Computed values

r2SCAN meta-GGA predicts that a Ga atom (bonded to 5 O; 2.40 Å from the defect) at interstitial H (charge -1; as a hydroxyl; nearest metals Ga at 2.4 Å, In at 2.6 Å, Ga at 2.8 Å, In at 3.0 Å and In at 3.1 Å) in amorphous InGaO_x (In/Ga = 2/1) (remark: such values missed their lab check; a learned potential made the glass; metals trap two of the electrons, and in HSE06 such forms are almost never as stable as charge +1) has a quadrupole coupling C_Q of ⁷¹Ga of -15.1 MHz and a field-gradient asymmetry η of 0.15.